Sn₃Ge₁₂C in P3m1, #156 by BLYP → mean atomic volume 26.9 Å3/atom
TiTa₂Sr₃O₉ in P3̄m1, #164 by rev-vdW-DF2 → calculated bandgap energy 0.00 eV